DFT results

crystal & system & theory & remark & result \\
\hline
the aqueous cleavage of the Y-O bond of YCl2(H2O)-OY(OH)2(H2O) (a cluster model of Y2O3) by H3PO4 & 3 further explicit waters, etchant at 1 mol/L, a path on which the metal first binds the new group & LC-ωPBE-D3(BJ)/SMD//B3LYP-D4 & this method missed its lab check; the metal has fewer neighbors than in many solids, so may react far more easily than its film; the metal may hold too few waters; ωB97M-V's barriers on metals are below measured ones; forms with a further bridge, which can be much lower, were left out & Gibbs energy barrier at 25 °C (largest rise from the reactants or any minimum reached first) 45.7 kJ/mol; log10 of the Eyring rate per bond in s⁻¹ (25 °C, 1 mol/L of etchant) 4.8 \\
the aqueous cleavage of the Si-C bond of Si(CH2SiH3)(OH)2-CH2SiH3 (a cluster model of SiC or SiCO) by water & 3 further explicit waters, in pure water, an alternative to the lowest path found, associative path & r²SCAN-D4/SMD//B3LYP-D4 & this method missed its lab check & Gibbs energy barrier at 25 °C (largest rise from the reactants or any minimum reached first) 174.7 kJ/mol \\
aqueous cleavage of the B-N bond of B(OH)2-NHBH2 (a cluster model of boron nitride) by F⁻ & explicit solvation by 3 further H2O, 1 mol dm⁻³ etchant, by an associative mechanism & LC-ωPBE-D3(BJ)/SMD//B3LYP-D4 & this method missed its lab check & Gibbs energy barrier at 25 °C (largest rise from the reactants or any minimum reached first) 119.8 kJ/mol; log10 of the Eyring rate per bond in s⁻¹ (25 °C, 1 mol/L of etchant) -8.2 \\
the aqueous cleavage of the Si-Ge bond of SiHF2-GeH3 (a cluster model of SiGe) by OH⁻ & 3 further explicit waters, etchant at 1 mol/L, associative path & DLPNO-CCSD(T)/CBS//B3LYP-D4 plus ωB97M-V/SMD solvation & this method missed its lab check; rough, as its top isn't a saddle; ωB97M-V's barriers for Ge and SiGe are far above those from measured etch rates & Gibbs energy barrier at 25 °C (largest rise from the reactants or any minimum reached first) 45.6 kJ/mol; log10 of the Eyring rate per bond in s⁻¹ (25 °C, 1 mol/L of etchant) 4.8 \\